N3ScTi2 [P-3m1]
functional: r2SCAN+SOC
volume per atom: 10.0 Å^3/atom

O4RuV [Cmmm]
functional: hybrid DFT (HSE06)
remark: doubtful: the cells may be in different spin or electronic states, so their differences needn't come from the stated change
formation energy per atom: -1.65 eV/atom

AsClSe [P3m1], at p = 3 GPa
functional: DSH
computed bandgap: 1.61 eV

Pb3Hg2SSe4 [R3m]
functional: hybrid DFT (HSE06)
computed minimum vertical band gap: 0.855 eV
hole eff. mass (directional harmonic avg.): 0.648 m0

ordered BeSe0.5S0.5 [Cmmm]
functional: PET-OMAD-S (machine-learned potential)
volume per atom: 16.2 Å^3/atom

Co3Ge [I4/mmm]
functional: hybrid DFT (HSE06)
remark: doubtful; without LO-TO splitting
highest optical phonon frequency at Γ: 373 1/cm

Pt3RhZn4 [P4/mmm]
functional: hybrid DFT (HSE06)
lowest ω_opt(Γ) (< 0 if imaginary): 75.52 1/cm

ScRhPdCd [F-43m], on the lattice of ScRhNiCd
functional: DFT (LDA)
remark: without LO-TO splitting
highest optical phonon frequency at Γ: 247 1/cm

B4Mo3Ti [Pmm2]
functional: HSEsol+SOC
volume per atom: 10.0 Å^3/atom

O5Pt3S [R3]
functional: r2SCAN+D3(BJ)
formation energy per atom: -0.52 eV/atom

CdPbS2 [P4/mmm]
functional: DFT (PBEsol)
remark: without LO-TO splitting
highest optical phonon frequency at Γ: 192 1/cm

AlCu2Se4Tl [I-42m]
functional: DFT (r2SCAN)
remark: without LO-TO splitting
highest optical phonon frequency at Γ: 371 1/cm